## orthorhombic TaAl(010) slab [Cmmm, orthorhombic], 10.5 Å thick
PBEsol results
remark: doubtful: it includes the strain energy of another functional's geometry
surface energy: 2.23 J/m^2